1. GaN(0001), with three Cl for every four top Ga atoms, one impact of a neutral 15 eV Ar atom, incident along the normal, aimed at a point 0.1 Å from the highest Ga atom, on a line that passes 1.78 Å from Cl 1.8 Å above the top and 1.85 Å from Cl 1.8 Å above the top, slab at 0 K, depths below the host's highest atom, negative above it: r2SCAN molecular dynamics (remark: one trajectory, not a mean) potential energy gain after 46.9 fs 5.93 eV, potential energy gain after 63.7 fs 6.35 eV, potential energy gain after 142.3 fs 8.58 eV, potential energy gain after 206.8 fs 6.78 eV, potential energy gain after 293.8 fs 6.60 eV, potential energy gain after 344.4 fs 4.40 eV
2. Si3N4 [P31c], α-Si3N4 prototype, [11-20] shear on (0001), all other stresses held at zero: RPBE (remark: the indices depend on the axes' setting, which may be turned 180° about c from the usual one) shear component of the Cauchy stress at an imposed shear strain of 36.8% 39.3 GPa, shear component of the Cauchy stress at an imposed shear strain of 38.5% 36.6 GPa
3. bare β-Ga2O3(010), ligand transfer O* + Hacnac → O-H* + acnac* (acnac = 4-iminopent-2-en-2-olate), which hands acnac to a top Ga atom (originally bonded to 3 O), 1.37 nm² cell: ωB97M-V//r2SCAN+rVV10 (remark: not checked against measurements; the surface is metastable, as it has a lower form) E_ads of the reactant prior to reaction (more negative = stronger binding) -2.64 eV, reaction energy with the separated reactants as the zero of energy -3.06 eV, ΔE_rxn from separated reactants to product, lowest-energy surface structure found -4.01 eV
4. diamond-cubic Ge, Sb_{Ge}–As_{Ge}, lowest-energy structure taken separately for each charge: hybrid DFT (HSE06) (remark: the pair may not be bound) (2+/0) CTL above the VBM 0.44 eV, pressure coefficient of the energy separation from the VBM up to the (+2/0) level -9 meV/GPa, pressure dependence of the (+2/0) level depth below EC, d(EC − ET)/dP 59 meV/GPa
5. amorphous ternary oxide containing indium and zinc in a mole ratio of 1 to 3, O atom (bonded to 2 In and 2 Zn at 1.99 to 2.43 Å), melt-quench model no. 5, without defects: DFT (r2SCAN) (remark: such values missed their lab check; a learned potential made the glass) C_Q(¹⁷O) -1.96 MHz, ηQ 0.58
6. dissociation of adsorbed Pt(CH2CHCH2)2 into adsorbed Pt(CH2CHCH2)(CH2CCH2) and H on Pt(111): optB88-vdW//rev-vdW-DF2 (remark: this method puts whole depositions too far uphill) energy change of the surface reaction, each species adsorbed on its own 0.11 eV
7. HfO2 [Pca21], Ti_{Hf}–Al_{Hf}, charge 0, spin 1/2, about C1 symmetry, nucleus: O with 1 Al at 1.88 Å, 1 Hf at 2.23 Å and 1 Ti at 2.70 Å, with the most spin: r2SCAN on HSE06 geometries (remark: a lower, rearranged state exists; the electron may be partly the host's own) oxygen-17 quadrupole coupling constant (QCC) -10.9 MHz, site spin magnetisation (Voronoi-cell integration) 0.684 electrons
8. tetragonal HfO2:Ca,W (P42/nmc, 6.25% Ca and 6.25% W relative to all cations), zero pressure, one Hf28Ca2W2O64 SQS: DFT (r2SCAN) (remark: the same calculation in r2SCAN+rVV10 missed its lab check; the tetragonal cell is distorted, and is tetragonal only on average) energy relative to the polar orthorhombic Pca2_1 phase 17.4 meV per formula unit
9. hydroxylated α-cristobalite SiO2(101) (single silanols, 4.9 OH/nm²), band of the Hf-O stretch of O bonded to Hf and Ti (mixed with the Hf-O stretch of OH bonded to Hf; one mode per cell) at the reacting site after the step Hf-O-H* + Ti(OMe)4 → Hf-O-Ti(OMe)3* + MeOH (earlier: HfCl4 binds at O-H and loses Cl as HCl, then H2O replaces the grafted group's Cl with OH, releasing HCl (three times)), cell area 1.6 nm²: rev-vdW-DF2 (remark: such values missed their lab check in r2SCAN+rVV10; the product may have lower forms; less sure, as it couples to atoms that were held) harmonic vibrational frequency 470 cm⁻¹
10. F-adsorbed Pd(111) (θ = 5.1 F/nm², initially adsorbate-free surface), 0.79 nm² surface cell: rev-vdW-DF2//r2SCAN+rVV10 (remark: its electronic state is in doubt; r2SCAN+rVV10 missed its lab check on level shifts; r2SCAN+rVV10's magnetism here may be an artefact) φ 6.66 eV, Φ(modified) − Φ(unmodified) 1.16 eV
11. loss of one H atom from adsorbed CH3OH to the Mo(110) surface, leaving CH3O* and H*, at a C6H6 precoverage of 1.7 per nm², surface cell area 1.75 nm²: RPBE//rev-vdW-DF2 (remark: not checked against measurements) energy change of the surface reaction, each species adsorbed on its own -1.21 eV
12. α-Al2O3(0001) slab with O exchanged for 2 Cl at a density of 2.9 per nm², starting from the clean surface, recoil ejection of Cl from the surface, Cl knocked outward at 0° to the surface normal, starting 0.24 Å below the highest atom, 2 Cl-Al bonds to the substrate, 1.37 nm² supercell at 0 K: r2SCAN molecular dynamics (remark: not checked against measurements; the fragment may still share charge with the slab where its flight was stopped) critical recoil energy 7.69 eV, threshold recoil energy as a multiple of the removal energy without relaxation 1.35
13. amorphous multicomponent oxide with In, Ga and Zn cations in a mole ratio of 1:1:4, Zn atom (neighbours O at 1.93, 1.95, 1.96 and 2.04 Å; nearest metal Zn at 2.82 Å; 4.26 Å from the defect) at an O vacancy (charge +1; the missing O was bonded to 4 Zn; nearest metals Zn at 1.8 Å, Zn at 2.1 Å, Zn at 3.1 Å, Zn at 3.2 Å and In at 3.4 Å): DFT (r2SCAN) (remark: not checked against measurements; a learned potential made the glass; it may ionize in a larger cell; the isotropic part lacks core polarization; this form is never the stable one in HSE06) a_iso(⁶⁷Zn) 8.6 MHz, principal ⁶⁷Zn hyperfine coupling constant of smallest magnitude 8.1 MHz, ⁶⁷Zn HFC tensor principal value of intermediate magnitude 8.6 MHz, zinc-67 principal hyperfine parameter A of largest magnitude 9.2 MHz
14. Si–H bond cleavage in the silicon cluster model SiH(SiH3)F-H by HF2⁻ in aqueous solution, 3 extra explicit H2O, [etchant] = 1 M, associative pathway: DLPNO-CCSD(T)/CBS//B3LYP-D4 plus ωB97M-V/SMD solvation (remark: this method missed its lab check) Gibbs energy of activation at 25 °C taken as the largest increase from the reactants or any preceding minimum 60.9 kJ/mol, log10 of the Eyring rate constant per bond (s⁻¹) at 25 °C and 1 M etchant 2.1
15. CH3O adsorbed on the (111) face of rhodium after preadsorption of 1.9 C5H4CH3 groups per nm², surface cell area 1.57 nm²: r2SCAN+rVV10//rev-vdW-DF2 (remark: the same calculation in rev-vdW-DF2 missed its lab check on clean surfaces; the slab's lower magnetic state isn't used; the clean surface's cell may differ in width) change in adsorption energy relative to the clean surface (positive = weaker binding) 0.18 eV
16. YAl3N4 [Cm], Co_{Al}, atomically ordered alloy, substitution at the 2a Wyckoff site, 4 neighbouring N atoms, average site–N distance 1.96 Å: hybrid DFT (HSE06) (remark: this method missed its lab check) lowest thermodynamically stable charge state -1 e
17. Be-substituted InAlP2 (P-4m2, 12.5% of the In sublattice, dopant concentration 1.4×10²¹ cm⁻³), long-range-ordered alloy, regularly spaced neutral dopants, constrained to the pristine r2SCAN cell, no SO coupling: TASK on r2SCAN geometries (remark: not checked against measurements) E_VBM − EF of the pure host at equal hole concentration with a homogeneous compensating background charge 0.303 eV
18. a shorted capacitor of wurtzite Al0.67Sc0.33N (0001) between Ir(111) electrodes, 8 cation planes thick, ordered alloy with zigzag chains of the rarer cation, fcc Ir strained to fit the film, abrupt single-domain model, polarized from bottom to top, with one N vacancy in the outermost layer at the bottom interface, one per 55 Å², neutral cell: RPBE on r2SCAN+rVV10 geometries (remark: not checked against measurements) uncorrected vacancy formation energy referenced to N2 at 0 K 1.08 eV
19. TaSi2 [P6222], P trapped at a vacancy of Si, P next to 5 Ta and 7 Si: DFT (r2SCAN) (remark: rough, from a coarse k-mesh) Ω_rel -1.0 Å^3
20. RhSi [Pnma], vacancy-assisted Cd migration, Si-substitutional, in a pair with V_Si, axes chosen so that c > a > b, rich limits at Δμi = 0 or zero vacancy formation energy, whichever is reached first, without other compounds: RPBE on r2SCAN geometries (remark: the same calculation in r2SCAN missed its lab check; diffusion in real samples may be far faster) Q with thermal equilibrium vacancies (Rh-rich limit) 1.86 eV, Q with thermal equilibrium vacancies (Si-rich limit) 3.44 eV
21. tetragonal ZrO2:Ba,Nb (P42/nmc, 6.25% Ba and 12.5% Nb relative to all cations), zero pressure, one Zr26Nb4Ba2O64 SQS: r2SCAN+rVV10 (remark: the tetragonal cell is distorted, and is tetragonal only on average) V per cation 35.18 Å^3
22. 4H-SiC [P63mc], B on C's site next to S on C's site, 4H polytype, charge 0, spin 1/2, on the hexagonal site of C and the quasi-cubic site of C, about C1 symmetry, nucleus: S with 4 Si at 2.16 to 2.28 Å, part of the defect, 2.28 Å from the atom with the most spin: r2SCAN on HSE06 geometries (remark: probably depends on the cell's size) ³³S nuclear quadrupole coupling constant 4.23 MHz, site spin magnetisation (Voronoi-cell integration) 0.024 electrons
23. bilayer of GaSe-type GaInSe2 (Se-Ga-In-Se from the bottom) on SnSe2 in AbC AbbA stacking, sites labeled bottom to top, uppercase for anions and lowercase for cations, strained to the same lattice parameter: r2SCAN+rVV10 (remark: not checked against measurements) perpendicular distance between facing atomic planes of neighbouring layers 3.154 angstrom, electrostatic potential jump from the vacuum below to the vacuum above -213.5 mV, interlayer C-mode frequency (rigid-layer approximation) 14.7 cm⁻¹, rigid-layer breathing mode frequency 24.2 cm⁻¹, electron transfer from the bottom layer to the top layer -2.07 ×10¹² cm⁻²
24. bare monoclinic WO3(001), ordered monolayer of the thiol C11H25NS (R-SH → RS* + H*, R = 11-aminoundecyl, H* on a surface anion), 3.69 molecules per nm², 2 per cell: rev-vdW-DF2 (remark: not checked against measurements; protons moved, so the layer isn't quite the equation's product) SAM formation energy per molecule vs the unfunctionalized surface and gas-phase precursor (negative if exothermic) -1.84 eV, ΔE_rxn per unit area (vs uncoated surface + gas, negative if exothermic) -6.8 eV/nm²
25. amorphous ternary oxide containing gallium and zinc in a mole ratio of 1 to 5, Ga atom (neighbours O at 1.86, 1.92 and 2.05 Å; H at 1.71 Å; nearest metal Ga at 2.58 Å; 1.43 Å from the defect) at an O vacancy holding one H (charge -1; as H on metal; the missing O was bonded to 2 Ga and 1 Zn; nearest metals Ga at 1.4 Å, Ga at 1.6 Å, Zn at 1.7 Å, Zn at 3.2 Å and Zn at 3.3 Å): HSE06 on r2SCAN geometries (remark: such values missed their lab check; a learned potential made the glass; it may ionize in a larger cell; metals trap two of the electrons, and in HSE06 such forms are almost never as stable as charge +1) ⁷¹Ga quadrupole coupling C_Q (eQV_zz/h) 9.4 MHz, ηQ 0.80
26. CH3CH2I(ads) on O-precovered Ru(0001) with an O areal density of 9.8 × 10^14 cm⁻², surface cell area 1.02 nm²: r2SCAN+rVV10//rev-vdW-DF2 (remark: the same calculation in rev-vdW-DF2 missed its lab check on clean surfaces) Ead (negative = bound) -1.45 eV, change in adsorption energy relative to the clean surface (positive = weaker binding) 0.19 eV
27. elementary step HBr* → Br* + H* on the Al-terminated Al3Ta(110) surface bearing 7.2 pre-adsorbed Br per nm², surface cell area 1.4 nm²: harmonic transition-state theory on rev-vdW-DF2 (remark: this method missed its lab check on clean surfaces' barriers; the surface itself rearranges; the layer has a lower arrangement that the search missed; may include a further rebuilding of the surface; the saddle is mainly another motion than the bond's breaking) log10 kf(200 °C) in s⁻¹ 8.8, log10 kf(300 °C) in s⁻¹ 9.3, log10 kf(400 °C) in s⁻¹ 9.7
28. amorphous ternary oxide containing indium and zinc in a mole ratio of 1 to 1, O atom (neighbours Zn at 1.96 Å (which has 4 O), In at 2.11 Å (5 O), In at 2.17 Å (4 O), In at 2.37 Å (6 O); 2.52 Å from the defect) at an O vacancy (charge +2; the missing O was bonded to 4 In; nearest metals In at 2.2 Å, In at 2.3 Å, In at 2.4 Å, In at 2.8 Å and Zn at 3.2 Å): r2SCAN with half a core hole (remark: such values missed their lab check; a learned potential made the glass) O K-edge onset energy relative to that of the same atom in the defect-free cell 0.48 eV, O K-edge XANES centroid shift (same atom, with defect minus without) -0.34 eV
29. the second transition state in the aqueous oxidation of the Si-H bond of Si(OH)-H on an edge of a ten-atom cage cut from silicon and capped with H, as on a (100) face (a cluster model of silicon) by H2O2 with NH3, 3 further explicit waters, etchant at 1 mol/L, its parts already together, multistep oxidation; at this point: H-O forms, Si-H breaks, O-O breaks and H transfer: ωB97M-V/SMD//B3LYP-D4 (remark: probably too high, as this functional overestimates saddles with a long O-O bond) Wiberg index of the scissile Si–H bond to the leaving group 0.55, intrinsic atomic orbital partial charge on the central silicon atom 0.92 e, net atomic charge of the leaving H from IAO population analysis -0.15 e
30. the reaction Cu(dmap)2* → Cu(dmap)* + dmap* on Al/Cu-terminated η2-CuAl(001) (axes b < c < a), dmap: 1-dimethylamino-2-propoxide: rev-vdW-DF2 (remark: this method puts whole depositions too far uphill) energy change of the surface reaction, each species adsorbed on its own -0.71 eV
31. HfSiO4 [I41/amd], Nb on Si's site: DFT (r2SCAN) Q_Bader(Nb), q = +1 2.74 e, Q_Bader(Nb), q = 0 2.36 e, Q_Bader(Nb), q = -1 1.99 e, Q_Bader(Nb), q = -4 1.53 e, Q_Bader(Nb), q = -5 1.32 e
32. (110) ZnF2 surface, ligand transfer F* + AlCl(CH3)2 → CH3* + AlFCl(CH3), which hands CH3 to a top Zn atom (originally bonded to 5 F; already with 1 CH3 in place of as many F), 1.65 nm² surface cell: rev-vdW-DF2//r2SCAN+rVV10 (remark: r2SCAN+rVV10 missed its lab check on barriers; a higher saddle may lie on the way; a lower path may exist; the barrier may be largely the molecule's release from another site) energy barrier from the adsorbed state 1.42 eV, apparent activation barrier relative to the separated reactants -0.48 eV, reverse reaction barrier with the products still adsorbed 0.70 eV